First-principles data

| Compound | System | Method | Remark | Average anion displacement during polarization switching, measured against the cations [angstrom] | Effective charge per anion over the polarization reversal path [e] |
|---|---|---|---|---|---|
| polar orthorhombic (Pca21) HfO2 | (011) film at +2% biaxial strain, uniform polarization reversal with oxygen crossing the cation planes, through Pbcm | r2SCAN+rVV10 | - | 0.732 | -2.06 |
| 6.25 cat% Y-doped polar orthorhombic ZrO2 (Pca21) with charge-compensating vacancies on 1.56% of the oxygen sites and dopants sequentially filling neighboring cation layers perpendicular to the c axis | stress-free Zr30Y2O63 supercell, uniform polarization switching with interchange of the polar and nonpolar layers | r2SCAN+rVV10 | - | 0.496 | -1.98 |
| polar orthorhombic (Pca21) ZrO2 with La on 6.25% of the cation sites and Nb on 6.25% of the cation sites | stress-free, one quasi-random Zr28La2Nb2O64 cell, uniform polarization reversal with oxygen crossing the cation planes, through Pbcm | r2SCAN+rVV10 | - | 0.718 | -2.02 |
| polar o-Hf0.5Zr0.5O2 co-doped on the cation sublattice with Sc (12.5%) and Nb (12.5%) | 0 GPa, one Hf12Zr12Sc4Nb4O64 quasirandom supercell, spatially uniform +P to −P switching, tetragonal pathway | r2SCAN+rVV10 | - | 0.574 | -1.98 |
| polar orthorhombic (Pca21) ZrO2 with Sc on 18.8% of the cation sites and compensating vacancies on 4.69% of the O sites | stress-free, one quasi-random Zr26Sc6O61 cell, uniform polarization reversal with oxygen crossing the cation planes, through Pbcm | r2SCAN+rVV10 | a more distorted form of the stress-free polar phase is lower | 0.758 | -1.99 |
| ZrO2:Sc (Pca2₁, 6.25% cation-site substitution, 1.56% of O sites vacant for charge balance) | (001)-oriented film at +1% epitaxial strain, biaxial, one Zr30Sc2O63 special quasirandom structure, uniform switching through the t-phase | r2SCAN+rVV10 | - | 0.523 | -1.93 |
| HfO2:Sc (Pca2₁, 12.5% cation-site substitution, 3.12% of O sites vacant for charge balance) | 0 GPa, one Hf28Sc4O62 quasirandom supercell, spatially uniform +P to −P switching, tetragonal pathway | r2SCAN+rVV10 | - | 0.471 | -1.95 |
| wurtzite Al0.75Sc0.25N with Ca on 6.25% of the cation sites and compensating vacancies on 2.08% of the N sites | stress-free, one quasi-random Al33Sc12Ca3N47 cell, uniform polarization reversal through the layered hexagonal structure | r2SCAN+rVV10 | - | 0.979 | -3.05 |
| substoichiometric polar Pca2_1 Hf0.5Zr0.5O2 with uncompensated oxygen vacancies occupying 1.56% of the O sublattice | -2% biaxially strained (001) film, disorder represented by a single Hf16Zr16O63 SQS, concerted polarization flip via Pbcm as the oxygens pass between cations from one side of their plane to the other | r2SCAN+rVV10 | - | 0.683 | -1.97 |
| Ca-Si co-doped wurtzite GaN with 4.17% Ca and 4.17% Si on the cation sites | zero external stress, single Ga44Ca2Si2N48 SQS cell, concerted ferroelectric switching via layered hexagonal geometry | r2SCAN+rVV10 | - | 1.277 | -2.97 |
| HfO2 in the polar orthorhombic Pca2_1 structure with Y replacing 12.5% and Ce replacing 6.25% of the cations, charge-balanced by vacancies on 3.12% of the O sites | cell relaxed to zero stress, single Hf26Y4Ce2O62 SQS, all units switched together through Pbcm, oxygen penetrating the cation planes | r2SCAN+rVV10 | the polar phase is strongly distorted | 0.895 | -2.01 |
| polar orthorhombic (Pca21) HfO2 with La on 6.25% of the cation sites and W on 3.12% of the cation sites | stress-free, one quasi-random Hf29La2WO64 cell, uniform polarization reversal with the polar and spacer layers swapping roles | r2SCAN+rVV10 | - | 0.565 | -1.95 |
| ZrO2:Lu (Pca2₁, 6.25% cation-site substitution, 1.56% of O sites vacant for charge balance) | 0 GPa, one Zr30Lu2O63 quasirandom supercell, spatially uniform +P to −P switching, tetragonal pathway | r2SCAN+rVV10 | - | 0.536 | -1.97 |
| ZrO2 in the polar orthorhombic Pca2_1 structure with La replacing 6.25% and Ge replacing 3.12% of the cations, charge-balanced by vacancies on 1.56% of the O sites | 0 GPa, one Zr29La2GeO63 quasirandom supercell, spatially uniform +P to −P switching, tetragonal pathway | r2SCAN+rVV10 | - | 0.465 | -1.99 |
| polar orthorhombic (Pca21) HfO2 with Y on 6.25% of the cation sites and compensating vacancies on 1.56% of the O sites, with the dopants filling adjacent cation planes in turn, normal to the polar phase's b axis | stress-free, Hf30Y2O63 cell, uniform polarization reversal with the polar and spacer layers swapping roles | r2SCAN+rVV10 | - | 0.545 | -1.94 |
| Hf0.5Zr0.5O2 in the polar orthorhombic Pca2_1 structure with Al replacing 6.25% and Ge replacing 3.12% of the cations, charge-balanced by vacancies on 1.56% of the O sites | 0 GPa, one Zr15Hf14Al2GeO63 quasirandom supercell, spatially uniform +P to −P switching, tetragonal pathway | r2SCAN+rVV10 | the tetragonal structure is distorted | 0.412 | -1.95 |
| polar Pca2₁ HfO2 with anion-site N at 6.25% and charge-compensating O vacancies at 3.12% of the O sites | mechanically free, Hf32O58N4 cell, homogeneous polarization reversal along the pathway through the tetragonal polymorph | r2SCAN+rVV10 | the tetragonal structure is distorted | 0.437 | -2.02 |
| ZrO2 (polar orthorhombic, Pca2_1) with Ca on 3.12% of cation sites and O-site vacancies of which 1.56% of O sites are compensating and 1.56% uncompensated | fully relaxed at zero stress, one Zr31CaO62 special quasirandom structure, uniform switching path that exchanges the polar and spacer layers | r2SCAN+rVV10 | - | 0.553 | -2.09 |
| polar orthorhombic (Pca21) ZrO2 | (111) film at -1% biaxial strain, uniform polarization reversal with oxygen crossing the cation planes, through Pbcm | r2SCAN+rVV10 | - | 0.674 | -2.02 |
| HfO2:Ga (Pca2₁, 18.8% cation-site substitution, 4.69% of O sites vacant for charge balance) | cell relaxed to zero stress, single Hf26Ga6O61 SQS, all units switched together through Pbcm, oxygen penetrating the cation planes | r2SCAN+rVV10 | - | 0.883 | -2.02 |
| Hf0.5Zr0.5O2:Ba (Pca2₁, 3.12% cation-site substitution, 1.56% of O sites vacant for charge balance) | cell relaxed to zero stress, single Zr16Hf15BaO63 SQS, all units switched together through Pbcm, oxygen penetrating the cation planes | r2SCAN+rVV10 | - | 0.673 | -2.04 |
| Hf0.5Zr0.5O2:Ca (Pca2₁, 3.12% cation-site substitution, 1.56% of O sites vacant for charge balance) | 0% biaxially strained (111) film, disorder represented by a single Zr16Hf15CaO63 SQS, concerted polarization flip via Pbcm as the oxygens pass between cations from one side of their plane to the other | r2SCAN+rVV10 | - | 0.701 | -2.01 |
| polar orthorhombic (Pca21) Hf0.5Zr0.5O2 with Mn on 3.12% of the cation sites and compensating vacancies on 1.56% of the O sites | stress-free, one quasi-random Zr16Hf15MnO63 cell, uniform polarization reversal with the polar and spacer layers swapping roles | r2SCAN+rVV10 | - | 0.552 | -1.96 |
| polar orthorhombic (Pca21) HfO2 with Al on 3.12% of the cation sites, Sc on 3.12% of the cation sites and compensating vacancies on 1.56% of the O sites | stress-free, one quasi-random Hf30AlScO63 cell, uniform polarization reversal with oxygen crossing the cation planes, through Pbcm | r2SCAN+rVV10 | - | 0.744 | -2.04 |
| Hf0.5Zr0.5O2:La (Pca2₁, 6.25% cation-site substitution, 1.56% of O sites vacant for charge balance) | fully relaxed at zero stress, one Hf15Zr15La2O63 special quasirandom structure, uniform switching path that exchanges the polar and spacer layers | r2SCAN+rVV10 | - | 0.512 | -1.95 |
| ZrO2:Ba (Pca2₁, 3.12% cation-site substitution, 1.56% of O sites vacant for charge balance) | (001)-oriented film at +3% epitaxial strain, biaxial, one Zr31BaO63 special quasirandom structure, uniform switching in which polar layers become spacers and vice versa | r2SCAN+rVV10 | - | 0.430 | -1.83 |
| Sn-alloyed polar Pca2₁ HfO2 with Sn on 25% of cation sites | cell relaxed to zero stress, single Hf24Sn8O64 SQS, all units switched together through Pbcm, oxygen penetrating the cation planes | r2SCAN+rVV10 | - | 0.764 | -2.07 |
| polar orthorhombic (Pca21) HfO2 with Bi on 6.25% of the cation sites and compensating vacancies on 1.56% of the O sites | stress-free, one quasi-random Hf30Bi2O63 cell, uniform polarization reversal through the tetragonal structure | r2SCAN+rVV10 | the tetragonal structure is distorted | 0.529 | -1.94 |
| polar orthorhombic (Pca21) Hf0.25Zr0.75O2 with Ge on 6.25% of the cation sites | stress-free, one quasi-random Zr23Hf7Ge2O64 cell, uniform polarization reversal through the tetragonal structure | r2SCAN+rVV10 | - | 0.478 | -1.94 |
| polar Pca2₁ phase of ZrO2 with 3.12 cat.% La and F on 1.56% of anion sites | 0 GPa, one Zr31LaO63F quasirandom supercell, spatially uniform +P to −P switching, tetragonal pathway | r2SCAN+rVV10 | - | 0.566 | -1.93 |
| noncentrosymmetric orthorhombic Pca2₁ polymorph of Hf0.5Zr0.5O2 | (001)-oriented film at -1% epitaxial strain, biaxial, one Hf16Zr16O64 special quasirandom structure, uniform switching in which polar layers become spacers and vice versa | r2SCAN+rVV10 | - | 0.591 | -2.00 |
| polar orthorhombic (Pca21) ZrO2 with Al on 6.25% of the cation sites and F on 3.12% of the anion sites | stress-free, one quasi-random Zr30Al2O62F2 cell, uniform polarization reversal with the polar and spacer layers swapping roles | r2SCAN+rVV10 | - | 0.477 | -1.92 |